First-principles data

bare W(110) slab, reaction SiH3(NSi2H6) → SiH2(NSi2H6)* + H* at a full inhibitor layer of (dimethylamino)trimethylsilane (bound by SiMe3(NMe2) → SiC5H14N* + ½ H2; 2.0 per nm²), less one molecule per cell,, slab cell with a surface area of 1.48 nm²
functional: r2SCAN+rVV10
Bader charge of the reacting W atom at the transition state: 0.18 e
Bader charge of the reacting Si atom at the transition state: 1.77 e
Bader charge of the reacting H atom at the transition state: -0.38 e